DFT results

| compound | symmetry | system | method | remark | result |
|---|---|---|---|---|---|
| monoclinic HfO$_2$ | - | (W$_{\mathrm{Hf}}$–O$_{\mathrm{i}}$) defect complex, charge 0, atom: Hf with 8 O at 2.05 to 2.34 Å, 2.2 Å from the defect | DFT (r2SCAN) | - | ground-state Bader charge of Hf 2.67 e; Bader charge difference Δq of Hf (defective minus pristine crystal) 0.02 e |
| monoclinic ordered Hf$_{0.5}$Zr$_{0.5}$O$_2$ | Pc | (C$_{\mathrm{O}}$–F$_{\mathrm{O}}$) defect complex, polar orthorhombic phase, Hf and Zr in alternate (001) planes, charge -1, on the O site with 2 Hf at 2.12 to 2.24 Å and 2 Zr at 2.15 to 2.26 Å and the O site with 2 Zr at 2.03 to 2.16 Å and 1 Hf at 2.13 Å, atom: Hf with 5 O at 2.08 to 2.20 Å, 1 C at 2.15 Å and 1 F at 2.27 Å, 2.1 Å from the defect | DFT (r2SCAN) | - | ground-state Bader charge of Hf 2.53 e; Bader charge difference Δq of Hf (defective minus pristine crystal) -0.13 e |
| α-cristobalite SiO2(101) with 4.9 single silanols per nm² | - | Hf atom (in C9H17HfN2O3; bonded to 2 N and 5 C, and to O of the surface) of the adsorbed product of the step O-Hf(C5H5)(NMe2)2* + O3 → O-Hf(C5H5)(NMe2)(NMeCH2-OOOH)* (earlier: HfCp(NMe2)3 binds at O-H and loses NMe2 as HNMe2), coverage 0.61 per nm² | r²SCAN on r²SCAN+rVV10 geometries | the product may have lower forms | Bader charge on Hf in the ground state 2.37 e; Bader charge of Hf with the core hole (hole charge included) 2.35 e; core-hole-induced increase in the adsorbate's Bader electron count (overestimates CT) 0.21 |
| (0001) face of beta-Si$_3$N$_4$ bearing 6.0 NH$_2$ and 6.0 NH species per square nanometre | - | Hf atom (in Cl2H3HfN2; bonded to 2 N and 2 Cl, and to 4 N of the surface) of the adsorbed product of the step N-HfCl3* + N2H4 → N-HfCl2(NHNH2)* + HCl (earlier: HfCl4 binds at N-H and loses Cl as HCl), areal coverage of 0.67 per square nanometer | r²SCAN on r²SCAN+rVV10 geometries | the product may have lower forms | Bader charge on Hf in the ground state 2.44 e; Bader charge of Hf with the core hole (hole charge included) 2.43 e; core-hole-induced increase in the adsorbate's Bader electron count (overestimates CT) 0.54 |